Calculated properties

According to r2SCAN meta-GGA, an O atom (bonded to 2 In and 1 Ga; 2.79 Å from the defect) at interstitial H (charge -1; as H on metal; nearest metals Ga at 1.5 Å, In at 3.0 Å, Ga at 3.2 Å, Ga at 3.4 Å and Ga at 3.5 Å) in a-InGaZnO4 (low density, 4.75 g/cc) (remark: such values missed their lab check; a learned potential made the glass; usually not the lowest form at this charge) has a quadrupole coupling C_Q of ¹⁷O of 4.83 MHz and a field-gradient asymmetry η of 0.12.